Calculated properties

[HSE06 on r²SCAN geometries] amorphous multicomponent oxide with In, Ga and Zn cations in a mole ratio of 1:2:1, Ga atom (bonded to 4 O at 1.81 to 1.87 Å) (the higher in coupling of 2 such), quenched sample no. 6, free of defects (remark: such values missed their lab check; a learned potential made the glass): gallium-71 quadrupolar coupling C_Q = 16.3 MHz
[PBEsol ΔSCF on r²SCAN+rVV10 geometries] hydroxylated wurtzite ZnO(0001) (5.6 bridging OH/nm²), C atom (in C9H17N2Zr; bonded to 3 H and N; one of 4 alike) of the adsorbed product of the step O-H* + ZrCp(NMe2)3 → O-Zr(C5H5)(NMe2)2* + HNMe2, 0.92 nm⁻² coverage (remark: not checked against measurements; the slab has an unscreened polarization field; the product may have lower forms): carbon 1s binding energy minus that of carbon bonded to 3 hydrogen atoms and one nitrogen atom in gaseous ZrCp(NMe2)3 = -2.60 eV
[rev-vdW-DF2] adsorbed RhCp on the Rh(100) surface, slab cell with a surface area of 1.82 nm²: surface work function at 5.5 adsorbates/nm² = 4.06 eV, average Bader charge per adsorbate at a coverage of 5.5 nm⁻² = -0.09 e
[HSE06] wurtzite AlN, Li–Ca defect pair (Li_Al–Ca_Al), minimum-energy configuration at every charge state (remark: its two charges lie on unlike sites or axes; not checked against measurements): ε(0/-2) − E_VBM at ΔV/V = -1.5% (hydrostatic) = 1.680 eV, ε(0/-2) − E_VBM at ΔV/V = +1.5% (hydrostatic) = 1.654 eV, (0/-2) charge transition level above the VBM at -2% biaxial strain in the (001) plane = 2.029 eV, (0/-2) charge transition level above the VBM at +2% biaxial strain in the (001) plane = 1.317 eV, Fermi level above E_V at which the stable charge state changes between 0 and -2, for the lowest-energy defect orientation at -1% strain under uniaxial stress along [100] = 1.792 eV, Fermi level above E_V at which the stable charge state changes between 0 and -2, for the lowest-energy defect orientation at +1% strain under uniaxial stress along [100] = 1.634 eV
[r2SCAN] non-crystalline Ga-Zn oxide of metal composition Ga:Zn = 5:1, Ga atom (bonded to 4 O; 3.04 Å from the defect) at an O vacancy (charge 0; the missing O was bonded to 3 Ga; nearest metals Ga at 1.6 Å, Ga at 1.7 Å, Ga at 2.1 Å, Zn at 2.8 Å and Ga at 3.0 Å) (remark: not checked against measurements; a learned potential made the glass; with the core hole its sign may differ): initial-state ΔBE(Ga 1s) vs. the Ga mean in the defect-free film = -0.05 eV, initial-state ΔBE(Ga 1s) vs. the same atom without the defect = -0.21 eV
[DD-RSH-CAM] Ga3AlP4 (#215), substitutional Hf impurity at the Ga site, alloy with ordered site occupancies (remark: a further charge may be stable; this method missed its lab check): maximum stable charge state, q_max = 1 e, lowest stable charge state q = 0.00 e
[harmonic transition-state theory on r²SCAN+rVV10//rev-vdW-DF2] CoCl2* → CoCl* + Cl* on I-precovered, Si-terminated CoSi2(111) (6.3 I/nm²), slab cell with a surface area of 1.12 nm² (remark: the same calculation in rev-vdW-DF2 missed its lab check on clean surfaces' barriers; the layer has a lower arrangement that the search missed; the saddle has no imaginary mode on a rigid slab; counts from the reactant's rearranged layer; the top may be too high, as its layer is in a higher form than the reactant's): log10 of the backward rate constant in site⁻¹ s⁻¹ at 300 °C and unit coverages = 0.9, log10 γ (reaction probability per gas-phase collision with the surface, no blocking by the layer, 300 °C) = 0.0
[G0W0@ωB97X-D3(BJ)//ωB97X-D3(BJ)] gaseous MnOF2, name: difluorooxomanganese (remark: not checked against measurements): ionization energy of occupied level 13, counted from the highest, degenerate levels grouped = 17.3 eV, ionization energy of occupied level 14, counted from the highest, degenerate levels grouped = 30.2 eV, ionization energy of occupied level 15, counted from the highest, degenerate levels grouped = 36.4 eV
[r²SCAN on HSE06 geometries] HfZrO4 (#7), W–La defect pair (W_Hf–La_Zr), polar orthorhombic phase, Hf and Zr in alternate (001) planes, charge -3, spin 1, about C1 symmetry, nucleus: Zr with 7 O at 2.06 to 2.22 Å, 3.46 Å from the atom with the most spin (remark: hardly checked against measurements for such a metal; the isotropic part lacks core polarization; in a test radical the isotropic part was over 25% off the all-electron value): ⁹¹Zr dipolar hyperfine term T (A∥ = a_iso + 2T) = -0.42 MHz
[r²SCAN+rVV10 on rescaled r²SCAN geometries] MoP (#187), interstitial Cl atom, p(HCl) = p(H2) = 1 bar, assuming no compound formation (remark: not checked against measurements): log₁₀ solubility of Cl (Cl/host atomic ratio) at 100 °C = -104.1, log₁₀ solubility of Cl (Cl/host atomic ratio) at 400 °C = -60.3, log₁₀ solubility of Cl (Cl/host atomic ratio) at 800 °C = -39.9
[HSE06+D3(BJ)] near-interface oxygen vacancy in the a-Al2O3/SnO(001) stack, z = 4.9 Å into a-Al2O3 (z = 0 at interface 2), bonding neighbors: 3 Al (remark: one site in one model; one charge is only metastable; this method missed its lab check; includes rebonding): ΔQ (+1/0) = 8.2 amu^½ Å
[rev-vdW-DF2//r²SCAN+rVV10] low-quartz SiO2 (0001) surface capped with F at 9.7 atoms per nm², etch step (*O)SiF3 + CH3F(g) → *OCH3 + SiF4(g) (CH3F breaking the last Si-O back bond; once the site has reacted with 1 HF), A_cell = 1.44 nm² (remark: r2SCAN+rVV10 missed its lab check on barriers; a barrierless path may exist; a higher saddle may lie on the way; other bonds change too; the saddle covers only a later part of the step): E_a (from the adsorbed state) = 3.15 eV, saddle-point energy relative to the separated-reactant asymptote = 2.92 eV, ΔE_overall (maximum of later-state minus earlier-state energy, incl. desorption) = 3.15 eV
[harmonic transition-state theory on RPBE//rev-vdW-DF2] the reaction Ir(CH2CHCH)(CO)3* → Ir(CO)3* + CH2CHCH* on Ir(100): log10 of the rate constant of the forward reaction in s⁻¹ at 200 °C = 11.5, log10 of the rate constant of the forward reaction in s⁻¹ at 300 °C = 11.8, log10 of the rate constant of the forward reaction in s⁻¹ at 400 °C = 11.9, log10 of the backward rate constant in site⁻¹ s⁻¹ at 300 °C and unit coverages = 7.7
[PBE0-D3(BJ)//ωB97X-D3(BJ)] WBr5 + H2O2 → W(OOH)Br4 + HBr (gas-phase protonolysis) (remark: the same calculation in ωB97M-V missed its lab check on transition metals' reaction enthalpies; strong spin-orbit coupling is left out): ΔH_rxn at 298 K = -14.3 kJ/mol
[r²SCAN on r²SCAN+rVV10 geometries] carbon-bridged OSG (SiCOH) with bridging CH2:O = 1:3 (model Si32C16O48H32), reaction Si-O + H2S → Si-SH + H-O of one molecule with one Si-O bond, one site picked for a low-lying TS, d(Si–O) = 1.64 Å, ∠Si–O–Si = 135°, attacked Si bound to 3 O + 1 C, leaving O to 2 Si (remark: barely checked against measurements; the glass is a bond-switching model; probably about 0.2 eV too low, to judge by coupled cluster on molecules): transition-state energy relative to the gas-phase molecule and pristine glass = 1.74 eV, activation energy relative to the molecule's lowest-energy state next to the bond = 1.60 eV
[r2SCAN] Si→C substitution at the coincident-site-lattice interface of C54 TiSi2(001) and TiN(111) with N termination, one solute in every 1.38 nm², 7:19 surface cells coincident, 4.2° twist, TiN lattice strained by -3.1% and -3.6%, axes ordered from a (shortest) to c (longest) (remark: this method missed its lab check; an idealized interface, with no sites tried inside the TiN; the host has moments that may be an artifact; the conductor would break within itself first; the fracture surfaces are metastable): change in ideal work of separation per segregant atom, Rice-Wang thermodynamic model, segregant on the TiSi2 fracture surface (negative if embrittling) = -0.36 eV, change in Griffith work of interfacial separation due to the solute, per unit area, solute on the TiSi2 free surface after cleavage = -0.04 J/m2
[harmonic transition-state theory on r²SCAN+rVV10//rev-vdW-DF2] the reaction Mo(C6H6)2* → Mo(C6H6)* + C6H6* on Si-terminated Mo5Si3(110) (remark: the same calculation in rev-vdW-DF2 missed its lab check on barriers; the path may rise further; only an estimate, as no saddle converged): log10 of the rate constant of the forward reaction in s⁻¹ at 200 °C = -10.9, log10 of the rate constant of the forward reaction in s⁻¹ at 300 °C = -6.6, log10 of the rate constant of the forward reaction in s⁻¹ at 400 °C = -3.6, log10 of the backward rate constant in site⁻¹ s⁻¹ at 300 °C and unit coverages = -26.7, log10 of the reactive sticking probability at 300 °C = -13.0
[RPBE//rev-vdW-DF2] reaction Mo(C6H6)2* → Mo(cyclo[CCHCHCHCHCH])(C6H6)* + H* on Si-terminated tetragonal MoSi2(112) precovered with 4.8 I per nm², slab cell with a surface area of 1.65 nm² (remark: includes a transfer of charge that depends on the cell, and is probably overstated; the surface itself rearranges; the layer rearranges into a higher form than its reference, and a lower one may exist; only an estimate, as no saddle converged): forward barrier E_a,fwd, referenced to the adsorbed reactant = 3.27 eV
[HSE06] rhombohedral LaAlO3, Co_i diffusion, path: the lowest for long-range travel, charge 0 (remark: rough, as the host's stress is far from linear; a rival form or path lies close; the supercell may bias an open shell's anisotropy; depends on the cell's size; not checked against measurements): minimum eigenvalue of ΔP_ij = P_ij(saddle) − ⟨P_ij(ground state)⟩, averaged over orientations, P being the elastic dipole tensor (positive for expansion) = -0.1 eV, intermediate principal component of the activation elastic dipole, saddle point minus orientation-averaged ground state (positive if it expands the crystal) = 6.4 eV, highest principal value of the activation elastic dipole tensor (saddle point minus orientation-averaged ground state, positive for expansion) = 12.9 eV
[LAK ΔSCF on r²SCAN geometries] amorphous Ga2O3, Ga atom (with a share of the trapped electrons; neighbours O at 1.95, 1.97, 1.99 and 2.04 Å; nearest metal Ga at 2.44 Å; 2.59 Å from the defect) at interstitial H (charge -1; as a hydroxyl; nearest metals Ga at 2.4 Å, Ga at 2.6 Å, Ga at 3.0 Å, Ga at 3.4 Å and Ga at 3.4 Å) (remark: not checked against measurements; a learned potential made the glass; metals trap two of the electrons; includes a lasting rearrangement of the glass; without the cell's charged background, about 0.2 eV higher per unit of positive charge): Ga 2p core-level binding energy shift relative to the Ga average in the defect-free film = -0.30 eV
[HSE06-D3(BJ)//r²SCAN+rVV10 with a ωB97M-V cluster correction] β-Si3N4(10-10) with 4.5 NH2 and 4.5 NH per nm², etch step (*N)3SiF + HF(g) → (*N)2SiF2 + *NH (HF breaking the Si-N back bond, with a neighbouring group of the surface as the proton's relay), 1.32 nm² cell (remark: not checked against measurements): E_ads = E(surface + reactant) − E(surface) − E(reactant) = -0.84 eV, energy change on forming the product from the separated reactants = -0.33 eV
[rev-vdW-DF2] Ni(CO)4 adsorbed on the Si-terminated NiSi2(111) surface pre-covered by 15.6 Ni nm⁻², slab cell with a surface area of 1.15 nm² (remark: this method missed its lab check on clean surfaces; an adsorbed state may be short-lived; it may split as it lands): adsorption energy (negative values indicate binding) = -1.14 eV
[r2SCAN] bixbyite In2O3, F–C defect pair (F_O–C_O), charge +1, C1 symmetry, atom: the defect's C, with 1 O and 3 In as neighbours: single-atom spring constant k_max along the stiffest direction with all other atoms clamped = 19.9 eV/Å², self-force constant along the middle principal axis with the rest of the lattice frozen = 14.0 eV/Å², smallest eigenvalue of the on-site force-constant matrix with all other atoms held fixed = 10.3 eV/Å²
[LAK with a full core hole on r²SCAN geometries] amorphous In-Ga-Zn oxide (In:Ga:Zn = 3:1:1), O atom (neighbours Zn at 1.91 Å (which has 4 O), In at 2.04 Å (4 O), In at 2.11 Å (5 O); 2.33 Å from the defect) at an O vacancy (charge 0; the missing O was bonded to 2 In and 2 Zn; nearest metals Zn at 1.5 Å, In at 1.9 Å, In at 2.3 Å, Zn at 2.3 Å and Zn at 3.5 Å) (remark: such values missed their lab check; a learned potential made the glass; it may ionize in a larger cell): O K-edge absorption onset shift relative to the same atom without the defect = -0.25 eV, centre-of-gravity shift of the O K-edge absorption spectrum with respect to the same atom in the defect-free cell = -0.08 eV